DFT results

We ran DFT (PBEsol) on the (010) facet of triclinic InGaB2As4 [P1] (film 9.2 angstroms in thickness) and found that its calculated lowest direct bandgap is 0.583 eV.
We ran vdW-DF on a thin (110)-oriented layer of GaSnBi (ca. 12 Å thick, outermost gallium exchanged for indium) and found that its calculated E_gap is 0.00 eV.
When monoclinic LiSiGeAs3 [Cc] is calculated with DFT (PBEsol), the density of electronic states g(E) within roughly 0.4 eV on either side of the Fermi level is 0.112 states/eV per atom, the polycrystalline shear modulus in the Voigt-Reuss-Hill approximation is 22.91 GPa, the Young's modulus E in the Hill approximation is 59.63 GPa, the maximum phonon frequency at Γ (simulation cell) is 427.9 cm^-1, the mixing energy relative to LiGe2As3 and LiSi2As3 in the Imm2 structure is -1.741 meV per atom and the Poisson's ratio (Hill) is 0.301.
When orthorhombic Zr4TiPt [Amm2] is calculated with PET-OMat-S (machine-learned potential), the transverse wave speed cT in a polycrystalline solid is 1.644 km/s and the elastic Debye temperature θD is 202.6 K.
We ran hybrid DFT (HSE06) on the (100) surface of Co2AgCu [I4/mmm] (3.6 Å film) and found that its calculated E_gap is 0.00 eV.
We ran r2SCAN-L on tetragonal MoNi2Cu [P4/mmm] (remark: doubtful: it includes the strain energy of another functional's geometry) and found that its enthalpy of formation is 0.01 eV atom⁻¹.
When aluminum at the germanium position (Al_Ge) in pyrochlore Lu2Ge2O7 (site fraction 1/8) is calculated with BEEF-vdW (remark: doubtful: it includes the strain energy of another functional's geometry), the substitution energy is -1.70 eV.
We ran DFT (LDA) on cubic ZrRh26 [Fm-3m] and found that its density of electronic states g(E) within roughly 0.4 eV on either side of the Fermi level is 1.347 states/eV per atom.
We ran DFT (PBEsol) on a thin (10-11)-oriented layer of VSn (ca. 8 Å thick, outermost tin exchanged for indium) and found that its net spin moment is 0.05 Bohr magnetons per atom.
We ran DFT (PBEsol) on the neutral copper vacancy (V_Cu) (next to 3 Cu, 8 Ni and 1 Ta) in monoclinic TaNi6Cu5 [P2/m] (calculated in a cell of 24 atoms) and found that its density of electronic states g(E) within roughly 0.4 eV on either side of the Fermi level is 0.773 states/eV per atom.
We ran hybrid DFT (HSE06) on the (11-20) facet of rhombohedral K4BeP2 [R-3m] (film 5.5 angstroms in thickness) and found that its electron affinity χ is 1.15 eV.
When Fe substituting for Co (site 6 of 6) in Ru3IrCo3 [P3m1] (16.7% Fe) is calculated with optB86b-vdW (remark: doubtful: the result may owe much to the strain of another method's geometry), the cell spin magnetic moment is 9.359 μB and the maximum atom-resolved spin moment is 2.275 μB.
We ran DFT (r2SCAN) on a thin (110)-oriented layer of Ti2VSn (around 12 Å in thickness, indices relative to the ordered structure's axes, outermost Sn exchanged for Pb) and found that its spin polarization near EF is -38.87 % and its maximum atom-resolved spin moment is 2.268 μB.
We ran hybrid DFT (HSE06) on the (001) facet of orthorhombic Y2GaTe [Cmcm] (film 4.1 angstroms in thickness) (remark: doubtful: it includes the strain energy of another functional's geometry) and found that its surface energy per unit area is 0.98 J/m2.
We ran DFT (LDA) on germanium at the aluminum position (Ge_Al) in cubic PdAl [P213] (site fraction 1/16) (remark: doubtful: it includes the strain energy of another functional's geometry) and found that its substitution energy is 0.82 eV.
We ran DD-RSH-CAM on neutral antisite arsenic on the aluminum sublattice (As_Al) (next to 4 As) in orthorhombic In3Al2P2As3 [Imm2] (calculated in a cell of 30 atoms) and found that its calculated largest gap near EF is 0.579 eV and its calculated ε(lowest unoccupied) − ε(highest occupied) is 0.579 eV.
When neutral antisite aluminum on the antimony sublattice (Al_Sb) (site 2 of 2) in orthorhombic Al7As4Sb3 [Imm2] (vs. pure elements, 28 atoms/cell) is calculated with DFT (r2SCAN), the E_f is 2.98 eV.
We ran AM05 on a (11-20) film of HgSnBi2 (about 9 Å thick ({110} on the underlying cubic axes), with Zn for the outermost Hg) and found that its work function Φ is 4.16 eV.
When neutral antisite molybdenum on the selenium sublattice (Mo_Se) (site 2 of 7) in triclinic TiMo3Se7Te [P1] (calculated in a cell of 24 atoms) is calculated with hybrid DFT (HSE06) (remark: doubtful: the average over energy may be far from the value at the Fermi level itself, and can even change the other way), the density of electronic states g(E) within roughly 0.4 eV on either side of the Fermi level is 0.151 states/eV per atom.
When tungsten at the silicon position (W_Si) in sinoite (Si2N2O) (site fraction 1/24) is calculated with DFT (PBEsol), the calculated ε(lowest unoccupied) − ε(highest occupied) is 0.839 eV.
We ran DFT (LDA) on tetragonal Hf3ZrMn2 [P4/mmm] and found that its density of electronic states g(E) within roughly 0.4 eV on either side of the Fermi level is 1.363 states/eV per atom.
We ran r2SCAN+SOC on the (11-20) facet of trigonal PtAgBi2 [P-3m1] (film 8.9 angstroms in thickness) and found that its density of electronic states g(E) within roughly 0.2 eV on either side of the Fermi level is 0.515 states/eV per atom.
We ran hybrid DFT (HSE06) on a thin (10-11)-oriented layer of BaGa3 (ca. 7 Å thick, outermost gallium exchanged for tin) and found that its calculated E_gap is 0.00 eV.
We ran DFT (r2SCAN) on W substituting for V in V2Pd9Al [P4/mmm] (1 in 8) and found that its substitution energy is 0.74 eV.